r²SCAN gives orthorhombic Mg2AgAlS4 (space group Aem2) an effective mass of electrons of 0.26 m_e.
PBEsol+DMFT predicts that hexagonal TiCo7 (space group P-6m2) (under biaxial strain of +0.75% in the (0001) plane) has a long-time d-shell moment in the paramagnet (maximum over sites) of 0.530 Bohr magnetons, a maximum equal-time d-shell moment of 1.617 Bohr magnetons and a m*/m_band of 1.750.
r²SCAN gives monoclinic Al5N3As2 (space group C2) a mean atomic volume of 14 Å³ per atom.
PBEsol predicts that NbMo3Co3 (space group P-6m2) (-0.75% uniaxial strain along [11-20]) has a mean atomic volume of 13 Å³ per atom.
rev-vdW-DF2 predicts that Sn5Se6 (space group R-3m) (-1% biaxial strain in the (0001) plane) has a DOS near EF (about ±0.4 eV) of 0.457 states/eV per atom, a strain-induced change in total energy of 0.857 meV atom⁻¹ and an average in-plane stress (σxx + σyy)/2 (tensile > 0) of -0.556 GPa.
r²SCAN predicts that monoclinic ordered AlTa0.5Nb0.5O4 (space group Cm) (under biaxial strain of -1% in the (100) plane) has a mean atomic volume of 12 Å³ per atom.
PET-OMat-S (machine-learned potential) predicts that RhNi3Cu3Al (space group R3m) has an elastic tensor component C11 of 292.7 GPa, an elastic tensor component C12 of 135.3 GPa, an elastic tensor component C13 of 92.30 GPa, an elastic tensor component C33 of 330.1 GPa and an elastic tensor component C44 of 32.52 GPa.
PET-OMat-S+D3(BJ) (machine-learned potential) gives Cd5Hg2S6Se (space group R3m) a min. optical phonon freq. at Γ (imag. as negative) of 17.45 cm-1.